Calculated properties

the reaction CH3C(CH)C(CH3)CHO* + O* → CH3C(C)C(CH3)CHO* + OH* on Ru(10-15)
functional: harmonic transition-state theory on optB88-vdW//rev-vdW-DF2
remark: the same calculation in rev-vdW-DF2 missed its lab check on barriers
log10 of the forward rate constant in s⁻¹ (200 °C, per site at unit coverages): 1.7
log10 of the forward rate constant in s⁻¹ (300 °C, per site at unit coverages): 3.7
log10 of the forward rate constant in s⁻¹ (400 °C, per site at unit coverages): 5.2
log10 of the backward rate constant in s⁻¹ (300 °C, per site at unit coverages): 0.8

elementary step MoO2Cl* → MoOCl* + O* on O-covered Mo(110) with 8.0 preadsorbed O atoms per nm², simulation cell of 1.12 nm² in the surface plane
functional: harmonic transition-state theory on r2SCAN+rVV10//rev-vdW-DF2
remark: the same calculation in rev-vdW-DF2 missed its lab check on clean surfaces' barriers; the layer rearranges into a higher form than its reference, and a lower one may exist; the barrier may be too high, as the path starts above the reactants' lowest state; the saddle has no imaginary mode on a rigid slab
log10 of the forward rate constant in s⁻¹ (200 °C): 6.7
log10 of the forward rate constant in s⁻¹ (300 °C): 7.8
log10 of the forward rate constant in s⁻¹ (400 °C): 8.5

*CH2CC → *CHCC + *H on the Al/Ni-terminated NiAl(110) facet
functional: harmonic transition-state theory on r2SCAN+rVV10//rev-vdW-DF2
remark: the same calculation in rev-vdW-DF2 missed its lab check on barriers
log10 of the forward rate constant in s⁻¹ (200 °C): 1.1
log10 of the forward rate constant in s⁻¹ (300 °C): 3.2
log10 of the forward rate constant in s⁻¹ (400 °C): 4.7
log10 of the backward rate constant in s⁻¹ (300 °C, per site at unit coverages): 4.4

decomposition of adsorbed CHCCHCHCHC to adsorbed CHCCH and adsorbed CHCHC on the Rh(211) surface
functional: harmonic transition-state theory on r2SCAN+rVV10//rev-vdW-DF2
remark: the same calculation in rev-vdW-DF2 missed its lab check on barriers; the slab's lower magnetic state isn't used
log10 of the forward rate constant in s⁻¹ (200 °C): -0.1
log10 of the forward rate constant in s⁻¹ (300 °C): 2.2
log10 of the forward rate constant in s⁻¹ (400 °C): 3.9
log10 of the backward rate constant in s⁻¹ (300 °C, per site at unit coverages): 1.6

the reaction CH3CHCHC* → CH3CCHC* + H* on Ni(111)
functional: harmonic transition-state theory on r2SCAN+rVV10//rev-vdW-DF2
remark: the same calculation in rev-vdW-DF2 missed its lab check on barriers
log10 of the forward rate constant in s⁻¹ (200 °C): 9.8
log10 of the forward rate constant in s⁻¹ (300 °C): 10.4
log10 of the forward rate constant in s⁻¹ (400 °C): 10.9
log10 of the backward rate constant in s⁻¹ (300 °C, per site at unit coverages): 8.6

elementary step CH2CHCCH* + * → CHCHCCH* + H* on θ-CuAl2(001) with Al termination
functional: harmonic transition-state theory on optB88-vdW//rev-vdW-DF2
remark: the same calculation in rev-vdW-DF2 missed its lab check on barriers
log10 of the forward rate constant in s⁻¹ (200 °C): 4.5
log10 of the forward rate constant in s⁻¹ (300 °C): 6.0
log10 of the forward rate constant in s⁻¹ (400 °C): 7.0
log10 of the backward rate constant in s⁻¹ (300 °C, per site at unit coverages): 8.0
log10 of the reaction probability per collision from the gas (300 °C): 0.0

reaction Zn(Me-amd)(C2H5)* → Zn(Me-amd)* + C2H5* on Ir(111), Me-amd: N,N'-dimethylacetamidinate
functional: harmonic transition-state theory on rev-vdW-DF2
remark: this method missed its lab check on barriers; an earlier saddle may be higher
log10 of the forward rate constant in s⁻¹ (200 °C): 9.1
log10 of the forward rate constant in s⁻¹ (300 °C): 9.7
log10 of the forward rate constant in s⁻¹ (400 °C): 10.1
log10 of the backward rate constant in s⁻¹ (300 °C, per site at unit coverages): 5.4
log10 of the reaction probability per collision from the gas (300 °C): 0.0

dissociation step *CHCHC → *CHC + *CH on the (100) facet of CoSi terminated by both Co and Si
functional: harmonic transition-state theory on r2SCAN+rVV10//rev-vdW-DF2
remark: the same calculation in rev-vdW-DF2 missed its lab check on barriers; the slab's lower magnetic state isn't used
log10 of the forward rate constant in s⁻¹ (200 °C): -5.5
log10 of the forward rate constant in s⁻¹ (300 °C): -2.2
log10 of the forward rate constant in s⁻¹ (400 °C): 0.2
log10 of the backward rate constant in s⁻¹ (300 °C, per site at unit coverages): 3.1